First-principles data

With ωB97M-V/SMD//B3LYP-D4, we obtain for TS3 for Si–N cleavage in Si(OH)3-N(SiH3)2 (Si3N4 cluster model) by H2PO4⁻ in water (3 further explicit waters, etchant at 1 mol/L, associative path; at this point: Si-N breaks) a Si-N Wiberg bond order (bond to the leaving group) of 0.20, a q_IAO(central Si) of 1.88 e and a leaving N atom charge (IAO) of -1.14 e.
With ωB97M-V/SMD//B3LYP-D4, we obtain for the intermediate in the aqueous cleavage of the Si-N bond of Si(OPO(OH)2)(OH)2-NHSiH3 (a cluster model of nitride in phosphoric acid) by HF with H3O⁺ (3 further explicit waters, etchant at 1 mol/L, its parts already together, associative path; at this point: adduct) a Si-N Wiberg bond order (bond to the leaving group) of 0.42, a q_IAO(central Si) of 1.91 e, a leaving N atom charge (IAO) of -0.94 e and a Wiberg bond index (WBI) for the new Si-F bond of 0.54.
Calculations on the second transition state in the aqueous cleavage of the Si-N bond of Si(OH)3-N(SiH3)2 (a cluster model of silicon nitride) by HF2⁻ with NH4⁺ (3 further explicit waters, etchant at 1 mol/L, its parts already together, associative path; at this point: H transfer) with ωB97M-V/SMD//B3LYP-D4 yield a Si-N Wiberg bond order (bond to the leaving group) of 0.57, a q_IAO(central Si) of 1.84 e and a leaving N atom charge (IAO) of -1.34 e.
Calculations on the second intermediate species in Si–N bond rupture through attack of OH⁻ on SiF3-NHSi(OH)3 (a molecular model of silicon nitride) in aqueous medium (3 further explicit waters, etchant at 1 mol/L, associative path; at this point: adduct) with ωB97M-V/SMD//B3LYP-D4 yield a Si-N Wiberg bond order (bond to the leaving group) of 0.65, a q_IAO(central Si) of 1.91 e and a leaving N atom charge (IAO) of -1.22 e.
Calculations on the first transition state for cleavage of the Si–N bond in the SiCN cluster model Si(OH)3-NHCH3 by HF2⁻ in aqueous solution (3 further explicit waters, etchant at 1 mol/L, associative path; at this point: Si-F forms) with ωB97M-V/SMD//B3LYP-D4 yield a Si-N Wiberg bond order (bond to the leaving group) of 0.49, a q_IAO(central Si) of 1.89 e, a leaving N atom charge (IAO) of -0.64 e and a bond order (Wiberg) of the nascent Si–F bond of 0.15.
Calculations on the first intermediate in the aqueous cleavage of the Si-N bond of Si(NHSiH3)2(OH)-NHSiH3 (a cluster model of silicon nitride) by water (helped by ethylenediamine) (3 further explicit waters, etchant at 1 mol/L, associative path; at this point: adduct) with ωB97M-V/SMD//B3LYP-D4 yield a Si-N Wiberg bond order (bond to the leaving group) of 0.74, a q_IAO(central Si) of 1.73 e and a leaving N atom charge (IAO) of -1.17 e.
Calculations on the second intermediate in the aqueous cleavage of the Si-N bond of SiF3-NHSiH3 (a cluster model of silicon nitride) by HF2⁻ with NH4⁺ (3 further explicit waters, etchant at 1 mol/L, its parts already together, associative path; at this point: adduct) with ωB97M-V/SMD//B3LYP-D4 yield a Si-N Wiberg bond order (bond to the leaving group) of 0.57, a q_IAO(central Si) of 2.05 e and a leaving N atom charge (IAO) of -1.00 e.
With ωB97M-V/SMD//B3LYP-D4, we obtain for the second saddle point on the path by which water, aided by H3PO4, cleaves the Si–N bond of the silicon nitride model compound Si(NH2)2(OH)-NH2 in aqueous solution (3 further explicit waters, etchant at 1 mol/L, associative path; at this point: 2 H transfers) a Si-N Wiberg bond order (bond to the leaving group) of 0.47, a q_IAO(central Si) of 1.78 e and a leaving N atom charge (IAO) of -0.77 e.
With ωB97M-V/SMD//B3LYP-D4, we obtain for the first transition state in the aqueous cleavage of the Si-N bond of Si(OH)3-NHSiH3 (a cluster model of silicon nitride) by F⁻ (1 further explicit water, etchant at 1 mol/L, associative path; at this point: Si-F forms) a Si-N Wiberg bond order (bond to the leaving group) of 0.76, a q_IAO(central Si) of 1.87 e, a leaving N atom charge (IAO) of -1.20 e and a bond order (Wiberg) of the nascent Si–F bond of 0.17.
With ωB97M-V/SMD//B3LYP-D4, we obtain for the fourth transition state in the aqueous cleavage of the Si-N bond of Si(NH2)3-NHSi(NH2)3 (a cluster model of silicon nitride) by HF with H3O⁺ (3 further explicit waters, etchant at 1 mol/L, its parts already together, associative path; at this point: H transfer) a Si-N Wiberg bond order (bond to the leaving group) of 0.64, a q_IAO(central Si) of 1.76 e and a leaving N atom charge (IAO) of -1.20 e.
With ωB97M-V/SMD//B3LYP-D4, we obtain for the first transition state in the aqueous cleavage of the Si-N bond of Si(NH2)2F-N(SiH3)2 (a cluster model of silicon nitride) by acid hydrolysis with H3O⁺ (3 further explicit waters, etchant at 1 mol/L, associative path; at this point: Si-O forms) a Si-N Wiberg bond order (bond to the leaving group) of 0.82, a q_IAO(central Si) of 1.87 e, a leaving N atom charge (IAO) of -1.33 e and a bond order (Wiberg) of the nascent Si–O bond of 0.06.
Calculations on the fourth transition state in the aqueous cleavage of the Si-N bond of Si(OH)2-NH in the ring Si(OH)2NH(SiH2NH)2 (a cluster model of silicon nitride) by water (helped by H3PO4) (3 further explicit waters, etchant at 1 mol/L, associative path; at this point: Si-N breaks) with ωB97M-V/SMD//B3LYP-D4 yield a Si-N Wiberg bond order (bond to the leaving group) of 0.21, a q_IAO(central Si) of 1.87 e and a leaving N atom charge (IAO) of -0.97 e.
With ωB97M-V/SMD//B3LYP-D4, we obtain for the fourth transition state in the aqueous cleavage of the Si-N bond of Si(NHSiH3)(NH2)2-NHSiH3 (a cluster model of silicon nitride) by HF (3 further explicit waters, etchant at 1 mol/L, associative path; at this point: Si-N breaks) a Si-N Wiberg bond order (bond to the leaving group) of 0.15, a q_IAO(central Si) of 1.82 e and a leaving N atom charge (IAO) of -1.00 e.
With ωB97M-V/SMD//B3LYP-D4, we obtain for the fourth intermediate in the aqueous cleavage of the Si-N bond of Si(CH3)(NH2)2-NHSiH3 (a cluster model of SiCN) by HF (3 further explicit waters, etchant at 1 mol/L, associative path; at this point: adduct) a Si-N Wiberg bond order (bond to the leaving group) of 0.64, a q_IAO(central Si) of 1.68 e and a leaving N atom charge (IAO) of -1.19 e.
With ωB97M-V/SMD//B3LYP-D4, we obtain for the second transition state in the aqueous cleavage of the Si-N bond of Si(NHSiH3)2F-NHSiH3 (a cluster model of silicon nitride) by HF with HCl (3 further explicit waters, etchant at 1 mol/L, its parts already together, associative path; at this point: H transfer) a Si-N Wiberg bond order (bond to the leaving group) of 0.54, a q_IAO(central Si) of 1.85 e and a leaving N atom charge (IAO) of -0.93 e.
Calculations on the second transition state in the aqueous cleavage of the Si-N bond of Si(NH2)2(OH)-NH2 (a cluster model of silicon nitride) by water (3 further explicit waters, in pure water, associative path; at this point: Si-N breaks) with ωB97M-V/SMD//B3LYP-D4 yield a Si-N Wiberg bond order (bond to the leaving group) of 0.21, a q_IAO(central Si) of 1.79 e and a leaving N atom charge (IAO) of -0.82 e.
With ωB97M-V/SMD//B3LYP-D4, we obtain for the fifth intermediate in the aqueous cleavage of the Si-N bond of Si(NH2)2-NH in the ring Si(NH2)2NH(SiH2NH)2 (a cluster model of silicon nitride) by acid hydrolysis with H3O⁺ (3 further explicit waters, etchant at 1 mol/L, associative path; at this point: adduct) a Si-N Wiberg bond order (bond to the leaving group) of 0.52, a q_IAO(central Si) of 1.72 e, a leaving N atom charge (IAO) of -0.96 e and a Wiberg bond index (WBI) for the new Si-O bond of 1.01.
With ωB97M-V/SMD//B3LYP-D4, we obtain for the fifth intermediate in the aqueous cleavage of the Si-N bond of Si(NH2)2(OH)-NHSiH3 (a cluster model of silicon nitride) by two HF (3 further explicit waters, etchant at 1 mol/L, its parts already together, associative path; at this point: adduct) a Si-N Wiberg bond order (bond to the leaving group) of 0.42, a q_IAO(central Si) of 1.83 e and a leaving N atom charge (IAO) of -0.94 e.
With ωB97M-V/SMD//B3LYP-D4, we obtain for the second activated complex formed as F⁻ breaks the Si–N bond of Si(OH)3-NHBH2 (a cluster mimicking SiBN) in aqueous solution (3 further explicit waters, etchant at 1 mol/L, associative path; at this point: Si-N breaks and H transfer) a Si-N Wiberg bond order (bond to the leaving group) of 0.12, a q_IAO(central Si) of 1.96 e and a leaving N atom charge (IAO) of -0.96 e.
With ωB97M-V/SMD//B3LYP-D4, we obtain for the seventh intermediate in the aqueous cleavage of the Si-N bond of Si(NHSiH3)2F-NHSiH3 (a cluster model of silicon nitride) by water (helped by H2SO4) (3 further explicit waters, etchant at 1 mol/L, its parts already together, associative path; at this point: adduct) a Si-N Wiberg bond order (bond to the leaving group) of 0.44, a q_IAO(central Si) of 1.80 e, a leaving N atom charge (IAO) of -0.94 e and a Wiberg bond index (WBI) for the new Si-O bond of 0.73.
Calculations on the second transition state in the aqueous cleavage of the Si-N bond of Si(NH2)2-NH in the ring Si(NH2)2NH(SiH2NH) (a cluster model of silicon nitride) by OH⁻ (3 further explicit waters, etchant at 1 mol/L, associative path; at this point: Si-N breaks and H transfer) with ωB97M-V/SMD//B3LYP-D4 yield a Si-N Wiberg bond order (bond to the leaving group) of 0.40, a q_IAO(central Si) of 1.71 e and a leaving N atom charge (IAO) of -1.09 e.
Calculations on the third transition state for HF-assisted hydrolysis of the Si–N bond in the silicon nitride cluster model Si(NH2)2F-NHSiH3 in aqueous solution (3 further explicit waters, etchant at 1 mol/L, associative path; at this point: 2 H transfers) with ωB97M-V/SMD//B3LYP-D4 yield a Si-N Wiberg bond order (bond to the leaving group) of 0.80, a q_IAO(central Si) of 1.82 e and a leaving N atom charge (IAO) of -1.18 e.
With ωB97M-V/SMD//B3LYP-D4, we obtain for the first intermediate in the aqueous cleavage of the Si-N bond of Si(NH2)2F-NHSiH3 (a cluster model of silicon nitride) by F⁻ (6 further explicit waters, etchant at 1 mol/L, associative path; at this point: adduct) a Si-N Wiberg bond order (bond to the leaving group) of 0.71, a q_IAO(central Si) of 1.79 e, a leaving N atom charge (IAO) of -1.17 e and a Wiberg bond index (WBI) for the new Si-O bond of 0.40.
With ωB97M-V/SMD//B3LYP-D4, we obtain for the fourth transition state in the aqueous cleavage of the Si-N bond of Si(NH2)F2-N(SiH3)2 (a cluster model of silicon nitride) by H3PO4 (3 further explicit waters, etchant at 1 mol/L, associative path; at this point: H transfer) a Si-N Wiberg bond order (bond to the leaving group) of 0.55, a q_IAO(central Si) of 1.86 e and a leaving N atom charge (IAO) of -1.23 e.